Simulation summary

crystal	space group	system	theory	remark	result
adsorbed CHCCH(CH)O on Ir(100)	-	-	optB88-vdW//rev-vdW-DF2	the same calculation in rev-vdW-DF2 missed its lab check	formation energy (against CH4(g), H2O(g) and H2(g)) 4.02 eV
hafnium zirconate (HfZrO4)	Pc	Ta incorporated on the Hf sublattice adjacent to N incorporated on the O sublattice (Ta(Hf)–N(O)), polar orthorhombic phase, Hf and Zr in alternate (001) planes, charge -1, spin 1/2, on the O site with 2 Hf and 2 Zr at a mean 2.19 Å, about C1 symmetry, nucleus: Zr with 7 O at 2.04 to 2.25 Å, 3.46 Å from the atom with the most spin	r2SCAN on HSE06 geometries	-	net spin on the atom (in its Voronoi cell) 0.018 electrons